First-principles data

Calculations on gaseous TiCl3(NHtBu) (name: (tert-butylamido)trichlorotitanium) with ωB97X-D3(BJ) yield a Hirshfeld charge on the Ti atom of 0.44 e, a least positive Hirshfeld charge on one Cl atom of -0.17 e, a most positive Hirshfeld charge on one Cl atom of -0.15 e and a Hirshfeld charge on the tert-butylamido ligand of 0.04 e.
With r2SCAN with half a core hole, we obtain for the mean spectrum of 8 random O atoms in amorphous InGaZnO4 (pristine structure from quench run 3, 1 eV line broadening, absolute energy scale set by the measured peak of ZnO) (remark: such values missed their lab check; a learned potential made the glass) an onset of the O K-edge absorption (where the cross-section reaches 0.25 Mb) of 531.99 eV, a centroid of the O K-edge absorption (over 528 to 548 eV) of 538.87 eV, a peak energy of the O K-edge absorption (1st of 2 peaks) of 534.8 eV and a peak energy of the O K-edge absorption (2nd of 2 peaks) of 538.0 eV.
Calculations on the H-elimination step cyclo[CH2CH2CH2CH2CH]* → cyclo[CH2CH2CH2CHCH]* + H* on an Ni(111) slab with harmonic transition-state theory on optB88-vdW//rev-vdW-DF2 (remark: the same calculation in rev-vdW-DF2 missed its lab check on barriers) yield a log10 of the forward rate constant in s⁻¹ (200 °C) of 12.2, a log10 of the forward rate constant in s⁻¹ (300 °C) of 12.4, a log10 of the forward rate constant in s⁻¹ (400 °C) of 12.5 and a log10 of the backward rate constant in s⁻¹ (300 °C, per site at unit coverages) of 7.3.
Calculations on the molybdenum–osmium neutral-atom pair in isolation (lowest-energy electronic solution found, vs. two non-interacting atoms) with scalar-relativistic LDA (remark: not checked against measurements; lacks spin-orbit coupling, which matters here) yield an interaction energy (1.8 Å apart) of -4.952 eV and an interaction energy (2 Å apart) of -6.253 eV.
Calculations on TaCl5 adsorbed on Si(110), with one H on each top Si atom (coverage 0.80 per nm², intact) with HSE06-D3//r2SCAN+rVV10 (remark: not checked against measurements) yield an adsorption energy (negative if bound) of -0.67 eV.
With LAK on r2SCAN geometries, we obtain for an O atom (bonded to 2 Ga and 1 Zn; 2.90 Å from the defect) at interstitial H (charge -1; as H on metal; nearest metals Zn at 1.7 Å, In at 1.9 Å, Zn at 2.5 Å, Ga at 3.0 Å and In at 3.1 Å) in amorphous In-Ga-Zn oxide (In:Ga:Zn = 3:1:1) (remark: such values missed their lab check; a learned potential made the glass; usually not the lowest form at this charge) a quadrupole coupling C_Q of ¹⁷O of 4.25 MHz.
With ωB97M-V/SMD//B3LYP-D4 with 12 explicit outer waters, we obtain for [Ru(NH3)4(H2O)2]²⁺ + NH3 ⇌ [Ru(NH3)5(H2O)]²⁺ + H2O in water (remark: this method missed its lab check; the method's mean absolute error on like measurements is 1.8 log units) a log10 of the binding constant at 25 °C of 5.6 and a standard Gibbs energy of reaction at 25 °C of -32.2 kJ/mol.
Calculations on the gas-phase dissociative electron attachment e⁻ + W(OMe)2 → W(OMe) + OCH3⁻ with ωB97M-V//ωB97X-D3(BJ) (remark: not checked against measurements; a ground state's spin is unsure) yield a thermochemical threshold energy at 0 K of 3.70 eV.
Calculations on the (31-41) twin boundary in hcp Ru with LAK + Landauer transport (remark: the same calculation in r2SCAN missed its lab check) yield a specific resistance of 0.828 fΩ m², a mean electron reflection probability of 55.2 % and a Landauer conductance per area of 0.6662 ×10¹⁵ S/m².
With transition-state theory on r2SCAN+rVV10, we obtain for the reaction Ge-S + HF → Ge-F + H-S of one molecule with one Ge-S bond in amorphous GeS2 (at one 2.23 Å bond picked as typical, with the attacked Ge bonded to 4 S, and the leaving S to 2 Ge at an angle of 109° to the bond) (remark: not checked against measurements; a learned potential made the glass; may be several orders of magnitude too high; no tunnelling or back reaction) a log10 of the rate constant in s⁻¹ (once the molecule is beside the bond, 25 °C) of -1.5 and a log10 of the rate per bond in s⁻¹ (in equilibrium with the gas at 1 bar, 25 °C) of -8.5.
Calculations on the elementary step HCHO* + * → CH2* + O* on Rh(111) with harmonic transition-state theory on rev-vdW-DF2 (remark: this method missed its lab check on barriers) yield a log10 of the forward rate constant in s⁻¹ (200 °C) of 2.1, a log10 of the forward rate constant in s⁻¹ (300 °C) of 4.1, a log10 of the forward rate constant in s⁻¹ (400 °C) of 5.5, a log10 of the backward rate constant in s⁻¹ (300 °C, per site at unit coverages) of 0.2 and a log10 of the reaction probability per collision from the gas (300 °C) of -3.9.
Calculations on the band of the free N-H stretch of hydrogen-bonded NH2 bonded to Hf and Si (one mode per cell) at the reacting site after the step N-H* + Hf(OMe)4 → N-Hf(OMe)3* + MeOH on β-phase Si3N4 (0001) surface with areal densities of 6.0 NH2/nm² and 6.0 NH/nm² (1.5 nm² supercell) with r2SCAN+rVV10 (remark: the product may have lower forms) yield a mean length of the stretching bonds of 1.016 Å and a Cartesian force constant between the bond's two atoms (along the bond) of 39.9 eV/Å².
Calculations on the reaction SiH2(NEt2)2 → C8H21N2Si* + H* (by C-H scission; SiH2(NEt2)2 = bis(diethylamino)silane) at a full inhibitor layer of (dimethylamino)trimethylsilane (bound by SiMe3(NMe2) → SiC5H14N* + ½ H2; 2.0 per nm²) on Mo (110), bare (1.54 nm² periodic slab, gas held at 10 Pa) with transition-state theory on rev-vdW-DF2//r2SCAN+rVV10 (remark: not checked against measurements; the inhibitors move aside, over an unknown barrier; with estimated vibrations) yield a log10 of the rate constant of the reaction from the adsorbed state in s⁻¹ (250 °C) of 2.8.
With RPBE, we obtain for a single Al adatom on TiN(111), with a full layer of NH in the places of the next N (remark: the same calculation in r2SCAN+rVV10 missed its lab check on barriers; an idealized termination) a hopping diffusion barrier in the easiest direction of 0.648 eV.
Calculations on TiO2:Ga,Cl (rutile, 2 Ga_Ti + 2 Cl_O in 8 f.u.) (lowest-energy configuration in the search, zero-stress geometry, symmetry Cm, a ≤ b along the parent rutile axes) with DFT-LDA (remark: the same calculation in r2SCAN+rVV10 missed its lab check; the cell is polar, so this may be a frozen ferroelectric's response; undoped rutile TiO2 comes out much too soft) yield a soft-mode frequency along a of 83 cm-1, a soft-mode frequency along b of 83 cm-1, a soft-mode frequency along c of 240 cm-1, a soft-mode share of the ionic permittivity along a of 0.16, a soft-mode share of the ionic permittivity along b of 0.16 and a soft-mode share of the ionic permittivity along c of 0.19.
Calculations on the reaction [Zn(H2O)6]²⁺ + C3H5NO2S²⁻ ⇌ [Zn(C3H5NO2S)(H2O)2] + 4 H2O in aqueous solution (ligand, in any protonation state: L-cysteinate) with ωB97M-V/SMD//B3LYP-D4 with 12 explicit outer waters (remark: this method missed its lab check; the method's mean absolute error on like measurements is 1.8 log units) yield a log10 of the binding constant at 25 °C of 13.3 and a standard Gibbs energy of reaction at 25 °C of -75.7 kJ/mol.
With DD-RSH-CAM, we obtain for O-site As (As_{O}) in ordered Hf0.5Zr0.5O2 (P-1, no. 2) (ordered alloy, 2i site coordinated by 1 Hf, 2 Zr and 1 O, mean distance 2.20 Å) (remark: this method missed its lab check) a transition level above valence band (+3/+1) of 3.51 eV, a transition level below conduction band (+3/+1) of 3.01 eV, a transition level above valence band (+1/-1) of 4.26 eV and a transition level below conduction band (+1/-1) of 2.26 eV.
With ωB97M-V//ωB97X-D3(BJ), we obtain for gaseous Pd(allyl)(NH2) (name: (allyl)(amido)palladium) a change in the cation's energy on relaxing from the neutral's geometry of -0.51 eV and a change in the anion's energy on relaxing from the neutral's geometry of -0.43 eV.
With HSE06 on r2SCAN geometries, we obtain for a Ga atom (bonded to 5 O at 1.88 to 1.99 Å) in amorphous In-Ga-Zn-O (In:Ga:Zn = 2:2:1) (no defects, quench #5) (remark: such values missed their lab check; a learned potential made the glass; the sign means little, as η is near 1) a quadrupole coupling C_Q of ⁷¹Ga of -17.3 MHz.
Calculations on V_O–N complex near the a-SiO2/a-InGaZnO4 interface (distance from interface 2 into the amorphous InGaZnO4: 1.2 Å) with TASK (remark: one site in one model; the glass itself may hold the carrier; includes a wider rearrangement of the stack; the same calculation in HSE06 missed its lab check) yield a transition level above valence band of amorphous InGaZnO4 (+2/0) of 0.03 eV.
Calculations on the reaction [C4H9O]* + Ru(tmm)(CO)3 → [C4H9O]Ru(tmm)(CO)2* + CO (Ru(tmm)(CO)3 = tricarbonyl(trimethylenemethane)ruthenium) at a full inhibitor layer of butanal (bound by butanal + H* → C4H9O*; 3.0 per nm²) on hydroxylated monoclinic ZrO2(-111) with 4.5 bridging OH nm⁻² (1.33 nm² surface unit cell) with rev-vdW-DF2//r2SCAN+rVV10 (remark: not checked against measurements) yield a reaction energy (from the separated reactants to the adsorbed products) of 1.75 eV.
Calculations on ZrCp(NMe2)3 adsorbed on hydroxylated bixbyite Y2O3(111), with 3.1 bridging OH per nm² (coverage 0.52 per nm², intact) with RPBE-D3//r2SCAN+rVV10 (remark: not checked against measurements) yield an adsorption energy (negative if bound) of -1.38 eV.
Calculations on interstitial Mo in wurtzite InN (P63mc) with HSE06 hybrid DFT (remark: an unsure finite-size correction; a lower state may be missing; the guest may have taken a host atom's site; less sure for a partly filled d or f shell; a charge may not be stable; this method missed its lab check) yield a transition level above valence band (+6/+5) of 0.04 eV and a transition level below conduction band (+6/+5) of 0.64 eV.
Calculations on the ligand transfer F* + AlCl2(CH3) → Cl* + AlFCl(CH3), which hands Cl to a top Si atom (originally bonded to 3 O and 1 F) on SiO2(101) (α-cristobalite) with 4.9 F nm⁻² (surface unit cell of 1.63 nm²) with rev-vdW-DF2//r2SCAN+rVV10 (remark: not checked against measurements) yield an adsorption energy before reaction (negative if bound) of -0.52 eV, a reaction energy (from the separated reactants to the separated products) of 0.22 eV, a reaction energy (from the separated reactants to the adsorbed products, before desorption) of 0.15 eV and a desorption energy of the gaseous product of 0.08 eV.